SiO₂(101) surface in the α-cristobalite phase with a silanol number of 4.9 OH/nm² (single silanols), etch step (*O)3SiBr + HCl(g) → (*O)2SiBrCl + *OH (HCl breaking the Si-O back bond), simulation box with 1.63 nm² in-plane area by HSE06-D3(BJ)//r2SCAN+rVV10 with a CCSD(T) cluster correction (remark: not checked against measurements) → adsorption energy before reaction (negative if bound) -0.34 eV, reaction energy (from the separated reactants to the product) 1.05 eV
gas-phase reaction BF3(SMe2) → BF3 + Me2S by ωB97M(2)//PBE0-D3(BJ) (remark: this method missed its lab check) → bond dissociation enthalpy at 298 K 39.1 kJ/mol
O3 adsorbed on Ir(211) by detailed balance with unit sticking on rev-vdW-DF2 (remark: this method missed its lab check on binding energies; a stray imaginary mode, so a lower structure may lie near; some starts fell apart, so it may be short-lived) → log10 of the desorption rate constant in s⁻¹ (200 °C) -22.1, log10 of the desorption rate constant in s⁻¹ (300 °C) -15.6, log10 of the desorption rate constant in s⁻¹ (400 °C) -11.0
gas-phase reaction Mo(cyclo[CH2CHCHCHCHCHCH])(CO)2 + HOSiH2OSiH2OH → MoH(cyclo[CH2CHCHCHCHCHCH])(OSiH2OSiH2OH)(CO)2, second reactant: a molecular model of a pair of neighbouring silanols; surface modeled: silica by ωB97M-V//ωB97X-D3(BJ) (remark: not checked against measurements; a species has a lower, rearranged form) → reaction enthalpy at 298 K -92.8 kJ/mol, Gibbs energy of reaction at 100 °C and 1 bar -17.0 kJ/mol, Gibbs energy of reaction at 200 °C and 1 bar 4.3 kJ/mol, Gibbs energy of reaction at 300 °C and 1 bar 25.6 kJ/mol, Gibbs energy of reaction at 400 °C and 1 bar 46.9 kJ/mol
AlAs (aluminium arsenide) (space group F4̄3m), (111) coherent twin boundary, rotation twin, stretched 3% perpendicular to the twin plane, work against the corresponding constant stress counted by HSE06 on r2SCAN geometries → step in an electron's potential energy across the fault (going towards the cation face) 0.019 eV
dissociation step *SiH₂OH → *SiH₂ + *OH on the (321) facet of Mo by harmonic transition-state theory on r2SCAN+rVV10//rev-vdW-DF2 (remark: the same calculation in rev-vdW-DF2 missed its lab check on barriers) → log10 of the forward rate constant in s⁻¹ (200 °C) 7.3, log10 of the forward rate constant in s⁻¹ (300 °C) 8.2, log10 of the forward rate constant in s⁻¹ (400 °C) 8.9, log10 of the backward rate constant in s⁻¹ (300 °C, per site at unit coverages) 1.7
amorphous In-Ga-Zn oxide (In:Ga:Zn = 3:1:2), Ga atom (neighbours O at 1.83, 1.83, 1.88 and 1.90 Å; nearest metal In at 3.01 Å), defect-free, quenched sample 7 by r2SCAN ΔSCF (remark: not checked against measurements; a learned potential made the glass) → core-level Ga 2p binding-energy shift (relative to its element's mean in the defect-free film) 0.03 eV
thermal ALD of TiSi2 on Si-terminated C54-TiSi2(111) from Ti(N(CH3)2)3Cp, then SiH2Cl2, doses: 10 Pa for 2 s then 100 Pa for 10 s, with 5 s purges by a mean-field microkinetic model on r2SCAN+rVV10//rev-vdW-DF2 (worse than guessing on published processes) (remark: this model missed its lab check; the model has no sink for the precursor's carbon, so any that stays limits growth; saturation is unsure, as dense layers rebuild the surface; no growth of TiSi2, with solid SiC favoured; that may be false, as this functional puts deposition too far uphill) → net Si growth per cycle (100 °C) 0.00 atoms/nm², net Ti growth per cycle (100 °C) 0.00 atoms/nm², net Si growth per cycle (200 °C) 0.00 atoms/nm², net Ti growth per cycle (200 °C) 0.00 atoms/nm², net Si growth per cycle (300 °C) 0.00 atoms/nm², net Ti growth per cycle (300 °C) 0.00 atoms/nm²
gas-phase reaction [Y(NHMe)3]2 → 2 Y(NHMe)3 by r2SCAN-D4//PBE0-D3(BJ) (remark: not checked against measurements) → dissociation enthalpy at 298 K 241.9 kJ/mol
indium gallium oxide (amorphous, 1 In per 1 Ga), O atom (bonded to 1 In and 2 Ga; 3.08 Å from the defect) at an O vacancy (charge +2; the missing O was bonded to 3 In and 1 Ga; nearest metals In at 2.2 Å, Ga at 2.3 Å, In at 2.5 Å, In at 2.6 Å and Ga at 3.8 Å) by r²SCAN (remark: such values missed their lab check; a learned potential made the glass; the sign means little, as η is near 1) → quadrupole coupling C_Q of ¹⁷O 4.17 MHz, field-gradient asymmetry η 0.96
monoclinic hafnium(IV) oxide, P substituting for O, P relaxed away from the three-coordinate oxygen site, resembling a vacancy–interstitial complex, +5 charge state, 1×10²⁰ defects per cm³, electron–phonon scattering not included, orientationally averaged by r2SCAN + T-matrix and Boltzmann transport (remark: this method missed its lab check on dopants that give free carriers; the defect's scattering is probably a little low; the host's anharmonic force constants fit less well than usual) → reduction of the lattice thermal conductivity at 300 K 33 %, added thermal resistivity at 300 K 37 m K/kW
amorphous 1:1:2 indium-gallium-zinc oxide, H atom (neighbours Ga at 1.66 Å (which has 3 O), Zn at 1.83 Å (3 O), In at 2.20 Å (5 O); nearest O at 2.65 and 2.66 Å) at an O vacancy holding one H (charge 0; as H on metal; the missing O was bonded to 1 In, 1 Ga and 2 Zn; nearest metals Zn at 1.9 Å, Ga at 2.0 Å, In at 2.1 Å, Zn at 2.3 Å and Zn at 3.4 Å) by LAK on r2SCAN geometries (remark: not checked against measurements; a learned potential made the glass; it may ionize in a larger cell; this form is never the stable one in HSE06) → isotropic ¹H hyperfine coupling 6 MHz, principal ¹H hyperfine value (smallest in size) 5.1 MHz, principal ¹H hyperfine value (middle in size) 5.6 MHz, principal ¹H hyperfine value (largest in size) 7.4 MHz
elemental silicon-I, N substitutional paired with interstitial O, charge 0, spin 1/2, about C1 symmetry, nucleus: Si with 3 Si at 2.32 to 2.33 Å, with the most spin by PBEsol on HSE06 geometries (remark: the isotropic part lacks core polarization) → isotropic ²⁹Si hyperfine coupling a -164 MHz, axial ²⁹Si hyperfine coupling b (A∥ = a + 2b) -47.9 MHz
gas-phase ion-pair formation e⁻ + HfCpH2 → HfH2⁺ + Cp⁻ + e⁻ by r2SCAN-D4//ωB97X-D3(BJ) (remark: not checked against measurements) → thermochemical threshold energy at 0 K 10.10 eV
bare α-Al2O3(0001), ordered monolayer of the thiol C10H5F17S (R-SH → RS* + H*, R = 1H,1H,2H,2H-perfluorodecyl, H* on a surface anion) by optB88-vdW on rev-vdW-DF2 geometries (remark: not checked against measurements; a small difference, which magnifies errors) → reaction energy per added molecule (on going from 2.56 to 3.41 per nm², negative if favourable) -2.0 eV
amorphous 2:1:1 indium-gallium-zinc oxide, In atom (bonded to 5 O and 1 H; to 6 O without the defect; 1.89 Å from the defect) at an O vacancy holding two H (charge 0; as two H on metals; the missing O was bonded to 1 In, 1 Ga and 1 Zn; nearest metals Zn at 1.5 Å, Ga at 2.0 Å, In at 2.2 Å, Ga at 2.8 Å and Zn at 3.7 Å) by HSE06 on r2SCAN geometries (remark: such values missed their lab check, which had only other elements; a learned potential made the glass) → quadrupole coupling C_Q of ¹¹⁵In 172 MHz
ZnO (P63mc) with Y on 6.25% of the Zn sites (2.6×10²¹ cm⁻³), periodic array of neutral dopants, at the undoped r2SCAN lattice, no spin-orbit coupling by r²SCAN (remark: the same calculation in HSE06 missed its lab check) → rise of the absorption edge (undoped host with as many electrons in rigid bands) 1.998 eV, optical effective mass (undoped host with as many electrons in rigid bands) 0.584 m_e, unscreened plasma energy (undoped host with as many electrons in rigid bands) 2.50 eV
amorphous 4:2:3 indium-gallium-zinc oxide, Zn atom (neighbours O at 1.87, 1.90, 1.96 and 2.28 Å; nearest metal Zn at 3.01 Å; 2.19 Å from the defect) at an O vacancy (charge +2; the missing O was bonded to 1 In, 1 Ga and 1 Zn; nearest metals Zn at 2.2 Å, In at 2.2 Å, Ga at 2.3 Å, Zn at 3.3 Å and In at 3.4 Å) by r²SCAN (remark: not checked against measurements; a learned potential made the glass; without the cell's charged background, about 0.2 eV higher per unit of positive charge; with the core hole its sign may differ) → initial-state Zn 1s binding-energy shift (relative to its element's mean in the defect-free film) 0.33 eV, initial-state Zn 1s binding-energy shift (relative to the same atom without the defect) 0.72 eV
Cu in the core of a Σ7 (0001) twist GB in hexagonal close-packed Ru, substituted for Ru, areal solute concentration 2.26 atoms/nm² by r2SCAN + Landauer transport (remark: this method missed its lab check on pure metals' clean boundaries; the solute changed the boundary's structure; may not be converged) → specific resistance added to the clean boundary's 0.048 fΩ m², specific resistance 0.675 fΩ m², mean electron reflection probability 53.2 %, Landauer conductance per area 0.7886 ×10¹⁵ S/m²
the gas-phase reaction SiMe3Et → SiHMe3 + C2H4 by ωB97M-V//PBE0-D3(BJ) (remark: not checked against measurements) → activation enthalpy at 298 K (one step) 377.9 kJ/mol, Gibbs energy of activation at 298 K and 1 bar (one step) 380 kJ/mol, Gibbs energy of activation at 500 K and 1 bar (one step) 382 kJ/mol, Gibbs energy of activation at 700 K and 1 bar (one step) 384 kJ/mol
vacancy of As beside a vacancy of As in free-standing monolayer arsenene (buckled honeycomb) by r2SCAN+rVV10 + SOC (remark: its spin or shape changed in this method; a lower state was found; such values missed their lab check) → transition level above valence band (+1/0) -0.96 eV, transition level below conduction band (+1/0) 2.75 eV, transition level relative to the vacuum level (+1/0) -6.50 eV
amorphous Si₃N₄ surface with 4.3 NH₂ nm⁻² and 4.3 NH nm⁻², tetrakis(dimethylamido)hafnium adsorbed on a full inhibitor layer of butanoic acid (bound by nPrCOOH + NH2* → C4H7O2* + NH3; 4.3 per nm²), 1.16 nm² of surface per supercell by transition-state theory on r2SCAN+rVV10 (remark: not checked against measurements; one patch of a glass that a learned potential made; the slab has a lower form; with estimated vibrations) → log10 of the rate constant of molecular desorption in s⁻¹ (150 °C) 11.7
NH₂NH adsorbed on the Rh (111) facet by optB88-vdW//rev-vdW-DF2 (remark: the same calculation in rev-vdW-DF2 missed its lab check) → formation energy (against NH3(g) and H2(g)) 0.47 eV
a-InGaZnO₄, O atom (bonded to 1 In and 2 Ga; 3.10 Å from the defect) at an O vacancy (charge +2; the missing O was bonded to 2 In and 1 Ga; nearest metals Ga at 2.4 Å, In at 2.5 Å, In at 2.5 Å, Ga at 3.0 Å and Zn at 3.1 Å) by HSE06 on r2SCAN geometries (remark: such values missed their lab check; a learned potential made the glass) → quadrupole coupling C_Q of ¹⁷O 4.76 MHz
gaseous ReO3Cl⁺, doublet, cation of: chlorotrioxorhenium by ωB97X-D3(BJ) → highest Hirshfeld spin population on one O atom 0.89, Hirshfeld spin population on the Cl atom -0.02
Ti₅Si₃ (pentatitanium trisilicide) (space group P6₃/mcm), stoichiometric compound by PBEsol + transition-state theory with r2SCAN vibrations (remark: the same calculation in r2SCAN missed its lab check on diffusion in compounds; a lower path may exist) → Arrhenius activation energy at 300 °C of the net-transport (not tracer) diffusivity of Si (in the basal plane) 6.05 eV, log10 of the net-transport (not tracer) diffusivity of Si in cm²/s at 100 °C (in the basal plane) -79.4, log10 of the net-transport (not tracer) diffusivity of Si in cm²/s at 300 °C (in the basal plane) -50.9, log10 of the net-transport (not tracer) diffusivity of Si in cm²/s at 400 °C (in the basal plane) -43.0
NiAl (nickel monoaluminide) (space group Pm3̄m), vacancy-mediated migration of In, substitutional on the Al site, paired with V_Al by optB86b-vdW on r2SCAN geometries (remark: the same calculation in r2SCAN missed its lab check; an upper bound) → activation energy of diffusion at a fixed vacancy concentration 1.62 eV
amorphous WO3 with 4.1 OH per nm² (a model of tungsten's native oxide), reaction O-[C4H13NSi]* + MoO2Cl2 → O-MoOCl2(O[C4H13NSi])* at a full inhibitor layer of bis(dimethylamino)dimethylsilane (bound by SiMe2(NMe2)2 + 2 H* → SiC4H13N* + C2H7N; 2.0 per nm²), less one molecule per cell,, 1.46 nm² cell, gas at 10 Pa by transition-state theory on r2SCAN+rVV10 (remark: not checked against measurements; one patch of a glass that a learned potential made; with estimated vibrations) → log10 of the prefactor of the reaction from the adsorbed state in s⁻¹ (400 °C) 13.2, log10 of the rate constant of the reaction from the adsorbed state in s⁻¹ (400 °C) -1.1
indium zinc oxide (amorphous, 1 In per 2 Zn), O atom (bonded to 1 In and 3 Zn; 2.93 Å from the defect) (the lower in coupling of 2 such) at an O vacancy holding one H (charge -1; as H on metal; the missing O was bonded to 1 In and 3 Zn; nearest metals In at 1.9 Å, Zn at 1.9 Å, Zn at 2.3 Å, Zn at 2.4 Å and Zn at 3.6 Å) by HSE06 on r2SCAN geometries (remark: such values missed their lab check; a learned potential made the glass; it may ionize in a larger cell; metals trap two of the electrons, and in HSE06 such forms are almost never as stable as charge +1) → quadrupole coupling C_Q of ¹⁷O -2.68 MHz
gaseous 1,5-cyclooctadiene (cod), C atom (bonded to H and 2 C; one of 4 alike), molecule in vacuo by r2SCAN ΔSCF on r2SCAN+rVV10 geometries → core-level C 1s binding energy (from the vacuum level, calibrated to one measured line) 289.93 eV, core-level C 1s binding-energy shift (relative to C bonded to 4 H in gaseous CH4) -0.91 eV, initial-state part of the C 1s shift (relative to C bonded to 4 H in gaseous CH4) 0.38 eV, final-state (screening) part of the C 1s shift (relative to C bonded to 4 H in gaseous CH4) -1.29 eV
dissociation of adsorbed Mo(CO)₅ into adsorbed Mo(CO)₄ and CO on Si-terminated hexagonal MoSi₂(101̄1) by rev-vdW-DF2 (remark: this method puts whole depositions too far uphill; the surface itself rearranges) → reaction energy (each species adsorbed separately) -0.66 eV
initially bare RuAl(110), after adsorbing 8.0 Cl per nm², removal of one surface atom as Ru(g), 1.00 nm² cell by RPBE//r2SCAN+rVV10 (remark: not checked against measurements; an upper bound; r2SCAN+rVV10's magnetism here may be an artefact) → removal energy (at the easiest site found, with any ligands taken from the surface) 5.83 eV